Relaxed structures from a DFT study of Ni at the Σ27 (115)[1-10] symmetric tilt grain boundary in fcc Cu

They can include metastable forms and reference structures, such as a clean host or a free molecule. Learned potentials proposed many of the starting structures, and made any amorphous part.

A slab (Cu215Ni), relaxed in r2SCAN with the first 30 atoms held:
216
Lattice="7.5851 0 0 0 13.1378 0 0 0 37.52" pbc="T T F"
Cu 1.266 6.223 17.369
Cu 3.794 6.223 17.369
Cu 6.323 6.223 17.369
Cu 1.266 12.188 17.697
Cu 3.794 12.188 17.697
Cu 6.323 12.188 17.697
Cu 0.002 4.132 17.846
Cu 2.53 4.132 17.846
Cu 5.058 4.132 17.846
Cu 1.266 9.626 17.923
Cu 3.794 9.626 17.923
Cu 6.323 9.626 17.923
Cu 0.002 1.092 18.563
Cu 2.53 1.092 18.563
Cu 5.058 1.092 18.563
Cu 0.002 7.661 18.952
Cu 2.53 7.661 18.952
Cu 5.058 7.661 18.952
Cu 1.266 3.057 19.593
Cu 3.794 3.057 19.593
Cu 6.323 3.057 19.593
Cu 0.002 10.701 19.669
Cu 2.53 10.701 19.669
Cu 5.058 10.701 19.669
Cu 1.266 5.619 19.819
Cu 3.794 5.619 19.819
Cu 6.323 5.619 19.819
Cu 1.266 12.792 20.146
Cu 3.794 12.792 20.146
Cu 6.323 12.792 20.146
Cu 2.512 5.334 6.496
Cu 5.041 5.334 6.496
Cu 7.569 5.334 6.495
Cu 1.252 9.742 7.047
Cu 3.78 9.743 7.047
Cu 6.309 9.743 7.047
Cu 2.515 2.805 7.161
Cu 5.043 2.805 7.161
Cu 7.572 2.805 7.161
Cu 1.256 0.557 7.466
Cu 3.784 0.557 7.466
Cu 6.312 0.557 7.466
Cu 1.25 7.218 7.538
Cu 3.778 7.218 7.538
Cu 6.307 7.218 7.538
Cu 2.515 11.55 8.202
Cu 5.043 11.55 8.202
Cu 7.572 11.55 8.202
Cu 1.249 4.642 8.419
Cu 3.777 4.642 8.419
Cu 6.306 4.642 8.419
Cu 2.517 8.921 8.934
Cu 5.045 8.921 8.934
Cu 7.573 8.921 8.934
Cu 1.249 2.26 9.215
Cu 3.777 2.26 9.215
Cu 6.305 2.26 9.215
Cu 2.516 6.473 9.625
Cu 5.044 6.473 9.624
Cu 7.572 6.473 9.625
Cu 1.251 13.012 9.818
Cu 3.779 13.012 9.818
Cu 6.308 13.012 9.818
Cu 1.256 10.632 10.333
Cu 3.785 10.632 10.334
Cu 6.313 10.632 10.334
Cu 2.516 3.999 10.491
Cu 5.044 3.999 10.491
Cu 7.572 3.999 10.491
Cu 1.256 8.223 10.974
Cu 3.784 8.223 10.974
Cu 6.313 8.223 10.974
Cu 2.518 1.516 11.254
Cu 5.046 1.516 11.254
Cu 7.574 1.516 11.254
Cu 1.258 5.773 11.681
Cu 3.786 5.773 11.681
Cu 6.314 5.773 11.681
Cu 2.522 12.273 11.887
Cu 5.05 12.273 11.888
Cu 7.578 12.273 11.887
Cu 2.526 9.913 12.442
Cu 5.055 9.913 12.443
Cu 7.583 9.913 12.443
Cu 1.259 3.221 12.522
Cu 3.787 3.221 12.522
Cu 6.316 3.221 12.522
Cu 2.527 7.494 12.996
Cu 5.056 7.494 12.996
Cu 7.584 7.494 12.996
Cu 1.257 0.787 13.369
Cu 3.786 0.788 13.368
Cu 6.314 0.788 13.368
Cu 0 4.984 13.67
Cu 2.528 4.984 13.67
Cu 5.057 4.984 13.67
Cu 1.263 11.582 14.011
Cu 3.792 11.582 14.011
Cu 6.32 11.582 14.011
Cu 1.267 9.147 14.482
Cu 3.795 9.147 14.482
Cu 6.324 9.147 14.482
Cu 2.526 2.526 14.599
Cu 5.055 2.526 14.599
Cu 7.583 2.526 14.599
Cu 1.269 6.677 14.954
Cu 3.797 6.677 14.953
Cu 6.326 6.677 14.953
Cu 2.524 0.129 15.626
Cu 5.053 0.129 15.626
Cu 7.581 0.129 15.626
Cu 1.265 4.363 15.724
Cu 3.793 4.363 15.724
Cu 6.322 4.363 15.724
Cu 0.001 10.745 16.029
Cu 2.529 10.745 16.029
Cu 5.058 10.745 16.03
Cu 0.006 8.187 16.425
Cu 2.535 8.187 16.425
Cu 5.063 8.186 16.425
Cu 1.263 2.1 16.737
Cu 3.791 2.099 16.736
Cu 6.32 2.099 16.736
Cu 1.263 8.669 20.778
Cu 3.791 8.668 20.78
Cu 6.32 8.667 20.779
Cu 0.006 1.618 21.091
Cu 2.534 1.617 21.091
Cu 5.063 1.617 21.091
Cu 0.001 4.176 21.486
Cu 2.53 4.176 21.487
Cu 5.058 4.175 21.486
Cu 1.265 10.932 21.791
Cu 3.794 10.932 21.791
Cu 6.321 10.932 21.791
Cu 2.524 6.698 21.889
Cu 5.053 6.697 21.892
Cu 7.582 6.698 21.889
Cu 1.269 0.108 22.561
Cu 3.797 0.107 22.562
Cu 6.325 0.107 22.562
Cu 2.527 9.095 22.916
Cu 5.055 9.094 22.917
Cu 7.584 9.095 22.915
Cu 1.267 2.578 23.034
Cu 3.796 2.577 23.035
Cu 6.324 2.577 23.035
Cu 1.263 5.013 23.504
Cu 3.792 5.014 23.504
Cu 6.32 5.014 23.504
Cu 0 11.553 23.845
Cu 2.528 11.553 23.845
Cu 5.057 11.551 23.847
Cu 1.258 7.358 24.148
Cu 3.785 7.358 24.149
Cu 6.317 7.358 24.149
Cu 2.526 0.924 24.52
Cu 5.055 0.92 24.52
Cu 7.584 0.924 24.52
Cu 1.259 9.789 24.992
Cu 3.786 9.788 24.994
Cu 6.318 9.788 24.994
Cu 2.527 3.344 25.073
Cu 5.055 3.342 25.071
Cu 7.582 3.344 25.073
Cu 2.522 5.706 25.627
Cu 5.051 5.703 25.626
Cu 7.579 5.706 25.627
Cu 1.258 12.339 25.837
Cu 3.783 12.337 25.837
Cu 6.317 12.338 25.838
Cu 2.513 8.089 26.267
Cu 5.048 8.082 26.258
Cu 7.582 8.088 26.268
Cu 1.256 1.655 26.54
Cu 3.785 1.653 26.54
Cu 6.313 1.654 26.54
Cu 2.509 10.557 27.026
Cu 5.044 10.566 27.02
Cu 7.58 10.557 27.026
Cu 1.258 4.069 27.179
Cu 3.786 4.064 27.18
Cu 6.314 4.064 27.181
Cu 3.781 6.444 27.693
Cu 6.311 6.444 27.693
Cu 1.254 6.455 27.694
Cu 2.516 13.044 27.89
Cu 5.045 13.042 27.889
Cu 7.573 13.044 27.89
Ni 1.249 8.827 28.298
Cu 3.769 8.829 28.29
Cu 6.311 8.829 28.289
Cu 2.517 2.356 28.578
Cu 5.046 2.352 28.579
Cu 7.575 2.356 28.578
Cu 1.25 11.204 29.084
Cu 3.779 11.213 29.087
Cu 6.305 11.213 29.087
Cu 2.517 4.985 29.308
Cu 5.046 4.987 29.313
Cu 7.576 4.986 29.308
Cu 1.251 0.651 29.973
Cu 3.779 0.652 29.975
Cu 6.308 0.651 29.975
Cu 1.257 7.139 30.026
Cu 3.788 7.131 30.041
Cu 6.311 7.131 30.041
Cu 2.51 9.379 30.327
Cu 5.043 9.378 30.341
Cu 7.576 9.378 30.326
Cu 1.254 3.18 30.465
Cu 3.782 3.179 30.464
Cu 6.311 3.18 30.464
Cu 2.513 11.904 31.008
Cu 5.041 11.9 31.012
Cu 7.57 11.903 31.008

A slab (Cu215Ni), relaxed in r2SCAN with the first 30 atoms held:
216
Lattice="7.5851 0 0 0 13.1378 0 0 0 37.52" pbc="T T F"
Cu 1.266 6.223 17.369
Cu 3.794 6.223 17.369
Cu 6.323 6.223 17.369
Cu 1.266 12.188 17.697
Cu 3.794 12.188 17.697
Cu 6.323 12.188 17.697
Cu 0.002 4.132 17.846
Cu 2.53 4.132 17.846
Cu 5.058 4.132 17.846
Cu 1.266 9.626 17.923
Cu 3.794 9.626 17.923
Cu 6.323 9.626 17.923
Cu 0.002 1.092 18.563
Cu 2.53 1.092 18.563
Cu 5.058 1.092 18.563
Cu 0.002 7.661 18.952
Cu 2.53 7.661 18.952
Cu 5.058 7.661 18.952
Cu 1.266 3.057 19.593
Cu 3.794 3.057 19.593
Cu 6.323 3.057 19.593
Cu 0.002 10.701 19.669
Cu 2.53 10.701 19.669
Cu 5.058 10.701 19.669
Cu 1.266 5.619 19.819
Cu 3.794 5.619 19.819
Cu 6.323 5.619 19.819
Cu 1.266 12.792 20.146
Cu 3.794 12.792 20.146
Cu 6.323 12.792 20.146
Cu 2.512 5.334 6.495
Cu 5.04 5.334 6.495
Cu 7.569 5.334 6.495
Cu 1.251 9.743 7.047
Cu 3.78 9.743 7.047
Cu 6.308 9.743 7.047
Cu 2.515 2.805 7.161
Cu 5.043 2.805 7.161
Cu 7.571 2.805 7.161
Cu 1.255 0.557 7.466
Cu 3.784 0.557 7.466
Cu 6.312 0.557 7.466
Cu 1.25 7.218 7.538
Cu 3.778 7.218 7.538
Cu 6.306 7.218 7.538
Cu 2.515 11.55 8.201
Cu 5.043 11.55 8.201
Cu 7.572 11.55 8.202
Cu 1.249 4.642 8.419
Cu 3.777 4.642 8.419
Cu 6.306 4.642 8.419
Cu 2.517 8.921 8.934
Cu 5.045 8.921 8.934
Cu 7.573 8.921 8.934
Cu 1.248 2.26 9.215
Cu 3.777 2.26 9.215
Cu 6.305 2.26 9.215
Cu 2.516 6.473 9.624
Cu 5.044 6.473 9.624
Cu 7.572 6.473 9.624
Cu 1.251 13.012 9.818
Cu 3.779 13.012 9.818
Cu 6.307 13.012 9.818
Cu 1.256 10.632 10.333
Cu 3.785 10.632 10.334
Cu 6.313 10.632 10.333
Cu 2.516 3.999 10.491
Cu 5.044 3.999 10.491
Cu 7.572 3.999 10.491
Cu 1.256 8.223 10.974
Cu 3.784 8.223 10.974
Cu 6.312 8.223 10.974
Cu 2.517 1.516 11.254
Cu 5.046 1.516 11.254
Cu 7.574 1.516 11.254
Cu 1.258 5.773 11.681
Cu 3.786 5.773 11.681
Cu 6.314 5.773 11.68
Cu 2.521 12.273 11.887
Cu 5.05 12.273 11.887
Cu 7.578 12.273 11.887
Cu 2.526 9.913 12.442
Cu 5.055 9.913 12.442
Cu 7.583 9.913 12.442
Cu 1.259 3.221 12.522
Cu 3.787 3.221 12.522
Cu 6.316 3.221 12.522
Cu 2.527 7.494 12.996
Cu 5.055 7.494 12.996
Cu 7.584 7.494 12.996
Cu 1.257 0.788 13.368
Cu 3.785 0.788 13.368
Cu 6.314 0.788 13.368
Cu 0 4.984 13.67
Cu 2.528 4.984 13.67
Cu 5.057 4.984 13.67
Cu 1.263 11.582 14.011
Cu 3.792 11.582 14.011
Cu 6.32 11.582 14.011
Cu 1.267 9.147 14.481
Cu 3.795 9.147 14.482
Cu 6.324 9.147 14.482
Cu 2.526 2.526 14.599
Cu 5.055 2.526 14.6
Cu 7.583 2.526 14.599
Cu 1.269 6.677 14.953
Cu 3.797 6.677 14.953
Cu 6.325 6.677 14.953
Cu 2.524 0.129 15.626
Cu 5.052 0.129 15.626
Cu 7.581 0.129 15.626
Cu 1.265 4.363 15.724
Cu 3.793 4.363 15.724
Cu 6.321 4.363 15.724
Cu 0.001 10.745 16.029
Cu 2.529 10.745 16.03
Cu 5.058 10.745 16.03
Cu 0.006 8.187 16.425
Cu 2.534 8.187 16.425
Cu 5.063 8.187 16.425
Cu 1.263 2.1 16.736
Cu 3.791 2.1 16.737
Cu 6.32 2.099 16.736
Cu 1.263 8.669 20.779
Cu 3.791 8.669 20.779
Cu 6.319 8.669 20.778
Cu 0.006 1.618 21.091
Cu 2.535 1.618 21.091
Cu 5.062 1.617 21.091
Cu 0.001 4.175 21.486
Cu 2.529 4.175 21.486
Cu 5.058 4.175 21.486
Cu 1.265 10.933 21.792
Cu 3.793 10.933 21.792
Cu 6.322 10.933 21.792
Cu 2.524 6.698 21.888
Cu 5.053 6.698 21.888
Cu 7.581 6.698 21.887
Cu 1.269 0.109 22.562
Cu 3.797 0.108 22.562
Cu 6.325 0.109 22.562
Cu 2.526 9.096 22.916
Cu 5.055 9.096 22.916
Cu 7.583 9.096 22.915
Cu 1.267 2.577 23.035
Cu 3.795 2.577 23.036
Cu 6.323 2.577 23.035
Cu 1.264 5.011 23.503
Cu 3.792 5.011 23.503
Cu 6.32 5.011 23.503
Cu 0 11.555 23.847
Cu 2.528 11.556 23.847
Cu 5.057 11.556 23.847
Cu 1.257 7.356 24.144
Cu 3.786 7.356 24.142
Cu 6.314 7.356 24.144
Cu 2.527 0.924 24.521
Cu 5.055 0.924 24.521
Cu 7.584 0.923 24.521
Cu 1.258 9.791 24.992
Cu 3.787 9.792 24.991
Cu 6.316 9.791 24.992
Cu 2.525 3.342 25.077
Cu 5.055 3.342 25.077
Cu 7.583 3.341 25.073
Cu 2.522 5.703 25.623
Cu 5.05 5.703 25.623
Cu 7.578 5.703 25.621
Cu 1.257 12.341 25.841
Cu 3.786 12.341 25.84
Cu 6.315 12.341 25.841
Cu 2.518 8.085 26.256
Cu 5.047 8.085 26.255
Cu 7.575 8.085 26.257
Cu 3.785 1.65 26.546
Cu 1.257 1.651 26.544
Cu 6.313 1.651 26.544
Cu 2.515 10.565 27.025
Cu 5.045 10.565 27.025
Cu 7.572 10.563 27.026
Cu 1.255 4.064 27.184
Cu 3.786 4.062 27.181
Cu 6.316 4.063 27.185
Cu 1.248 6.444 27.686
Cu 3.78 6.444 27.688
Cu 6.312 6.442 27.686
Cu 2.515 13.04 27.899
Cu 5.046 13.04 27.899
Cu 7.573 13.043 27.901
Cu 1.25 8.82 28.302
Cu 3.777 8.826 28.296
Cu 6.304 8.819 28.302
Cu 2.517 2.354 28.583
Cu 5.047 2.354 28.583
Cu 7.575 2.363 28.578
Cu 1.25 11.2 29.098
Cu 3.779 11.205 29.097
Cu 6.308 11.2 29.098
Ni 7.575 4.966 29.241
Cu 2.507 4.991 29.296
Cu 5.054 4.992 29.296
Cu 1.252 0.665 29.98
Cu 3.78 0.662 29.983
Cu 6.308 0.665 29.981
Cu 1.244 7.092 30.041
Cu 3.787 7.122 30.042
Cu 6.33 7.091 30.04
Cu 2.515 9.362 30.352
Cu 5.045 9.362 30.352
Cu 7.573 9.36 30.353
Cu 1.243 3.222 30.451
Cu 3.782 3.194 30.458
Cu 6.319 3.223 30.45
Cu 2.513 11.912 31.012
Cu 5.043 11.912 31.012
Cu 7.571 11.913 31.012
